Simulation summary

Crystal	System	Functional	Remark	Surface-normal component of the infrared intensity per cell [km/mol]
α-cristobalite SiO2(101) with 4.9 single silanols per nm²	band of the Si-O stretch of OH bonded to Hf and Si (one mode per cell) at the reacting site before the step O-HfBr3* + NH3 → O-HfBr2(NH2)* + HBr (earlier: HfBr4 binds at O-H and loses Br as HBr), 1.6 nm² cell	HSE06-D3(BJ)	not checked against measurements; less sure, as it couples to atoms that were held	44